Simulation summary

- Sc2Ir5SiB2 (space group P4/mbm, no. 127): r²SCAN resistivity–mean free path product along the worst axis 68.0 ×10⁻¹⁶ Ω m²
- Zr2TaB6 (space group P6/mmm): r²SCAN CIE L* 74, CIE a* 3, CIELAB b* (+ yellow, − blue) 0.00, chroma C* 3
- AcIrH4 (space group C2/c, no. 15): r2SCAN shifted to the HSE06 gap n_∞ 2.76, high-frequency dielectric constant 7.63, refractive index at 589 nm 3.18, Δn (long-wavelength limit) 0.400, birefringence at 589 nm 0.825, photon energy at which the direct absorption coefficient reaches 1 μm⁻¹ 2.28 eV
- CaPt4Ge12 (space group Im-3, no. 204): r²SCAN number of electrons in occupied 5d states per Pt atom 8.9, band center ε_5d − E_F of occupied Pt states -3.88 eV, number of electrons in occupied 4s states per Ge atom 1.5, band center ε_4s − E_F of occupied Ge states -8.21 eV, number of electrons in occupied 4p states per Ge atom 2.6, band center ε_4p − E_F of occupied Ge states -3.23 eV
- Co2As2O7 (space group P1, no. 1): HSE06 theoretical E_g^dir 3.76 eV
- Mg2RhTe (space group Cmcm): r²SCAN intraband plasma frequency 3.85 eV, root-mean-square Fermi velocity 6.82 ×10⁵ m/s, λ × ρ_0 23.7 ×10⁻¹⁶ Ω m², smallest intraband plasma frequency 2.88 eV, ω_p,max 5.26 eV, ρ × λ (best axis) 14.2 ×10⁻¹⁶ Ω m²
- Y3Pd12Ga (space group P4/mmm, no. 123): r²SCAN intraband plasma frequency 3.54 eV, root-mean-square Fermi velocity 3.52 ×10⁵ m/s, λ × ρ_0 17.1 ×10⁻¹⁶ Ω m², smallest intraband plasma frequency 3.02 eV, ω_p,max 3.78 eV, ρ × λ (best axis) 15.5 ×10⁻¹⁶ Ω m²
- Na2SrSnS4 (space group R3c, no. 161): HSE06 theoretical band gap 3.34 eV; vs measured: band gap 3.12 eV (trigonal)
- TiVCoAl (space group F-43m, no. 216): r²SCAN elastic stiffness C11 272 GPa, elastic stiffness C12 95.2 GPa, elastic stiffness C44 116 GPa
- Ba4AgAuI2 (space group P2/m, no. 10): r2SCAN+rVV10 mean Bader effective charge Q_B of Ba 1.23 e, mean Bader effective charge Q_B of Ag -1.47 e, mean Bader effective charge Q_B of Au -1.67 e, mean Bader effective charge Q_B of I -0.88 e
- Sb3Te2Se2 (space group C2/m, no. 12): r2SCAN+rVV10 elastic stiffness C46 -2.2 GPa
- Na3Pu2SbSe6 (space group C2/m): r2SCAN+rVV10 electron DOS effective mass 11 mₑ, effective density of states in the conduction band at 300 K 8.6e+20 cm⁻³, energy of the next same-spin conduction band above the lowest conduction band 0.00 eV, energy distance to the bottom of the conduction band of opposite spin 1.03 eV, hole effective mass m_p* 3.8 mₑ, m_dh* 2.5 mₑ
- MnZrSe3 (space group C2/m, no. 12): r²SCAN electron effective mass m_e* at 3° to [101] 0.32 mₑ, effective mass of electrons along the crystallographic b axis 0.71 mₑ, electron effective mass m_e* at 3° to [10−1] 1.7 mₑ
- Ca3Pd2As4 (space group C2/m): r²SCAN mean atomic volume 20.8 Å^3/atom
- SrCa2MgAu4 (space group R-3m): r²SCAN absorption cross section per particle volume (C_abs/V) for a small sphere immersed in water, 400 to 700 nm 31 μm²/μm³, absorption cross section per particle volume (C_abs/V) for a small sphere immersed in water, 700 to 1350 nm 4.9 μm²/μm³
- HfCuZnSn (space group Pmmm, no. 47): r²SCAN elastic stiffness C11 200 GPa, elastic stiffness C12 74.1 GPa, elastic stiffness C13 92.4 GPa, elastic stiffness C22 171 GPa, elastic stiffness C23 81.0 GPa, elastic stiffness C33 199 GPa
- MnNi4Ge (space group C2/m, no. 12): r²SCAN log-log slope of magnetic moment versus volume 0.93, K 186 GPa
- Pd7Zn (space group Fm-3m, no. 225): r²SCAN absorption cross section per particle volume (C_abs/V) for a small sphere immersed in water, 400 to 700 nm 18 μm²/μm³, absorption cross section per particle volume (C_abs/V) for a small sphere immersed in water, 700 to 1350 nm 3.1 μm²/μm³
- SrPd2B2C (space group I4/mmm): r²SCAN CIE L* 70, CIE a* 0.00, CIELAB b* (+ yellow, − blue) -3, chroma C* 4
- Y2Pd9Ag (space group P4/mmm, no. 123): r²SCAN Pd–Ag nearest-neighbor distance 2.81 Å, minimum Pd–Pd interatomic distance 2.81 Å, Y–Pd nearest-neighbor distance 2.87 Å
- Pd4Pt4Cu (space group I4/mmm, no. 139): r²SCAN mean Bader effective charge Q_B of Pd 0.06 e, mean Bader effective charge Q_B of Pt -0.17 e, mean Bader effective charge Q_B of Cu 0.44 e
- KAtCl4 (space group I4/mcm, no. 140): r2SCAN+rVV10 number of electrons in occupied 3p states per K atom 6.0, centre of gravity of the occupied K 3p states with respect to the top of the valence band -11.64 eV, number of electrons in occupied 6p states per At atom 3.8, number of electrons in occupied 3p states per Cl atom 5.5, centre of gravity of the occupied Cl 3p states with respect to the top of the valence band -1.82 eV
- Ca3La (space group R-3m, no. 166): r²SCAN ΔE_f 0.03 eV per atom
- MgGaCrS4 (space group Imma, no. 74): r²SCAN energy separation to the next valence band of the same spin 0.00 eV